Simulation summary

4H-SiC, substitutional yttrium on the carbon site, polytype 4H, C k-site, q = +2, 1 unpaired e⁻, Y relaxed off-site, carrier scattering excluded, N_def = 1E20/cm³, directional avg. by PBEsol (partly with r2SCAN force constants) + T-matrix and Boltzmann transport (remark: the same calculation in r2SCAN missed its lab check on dopants that give free carriers; the defect's scattering is probably a little low; leaves out scattering by the defect's spin or reorientation; from a small supercell, whose images affect the defect strongly) → relative decrease in lattice thermal conductivity κL at 300 K 76 %, added lattice thermal resistivity Δ(1/κL) at 300 K 7.6 m K/kW